Computed values

According to r2SCAN+rVV10, a surface O atom (bonded to 2 H and Hf; donating an H bond to Cl; 0.1 Å above the adsorbate-free surface's top heavy atom) beside reacted GeCl4 (split into Cl3Ge (on Hf and O) and Cl (on Hf)) on surface-hydroxylated m-HfO2(-111) (2.3 OH_t and 2.3 OH_br per nm²) (θ = 0.76 nm⁻²) (remark: other products may be lower) has an O-H bond length (min) of 0.96 Å, a longest O-H bond distance of 1.01 Å, a r(O-Hf) of 2.22 Å and a H···A contact length of the donated hydrogen bond (A = Cl) of 1.95 Å.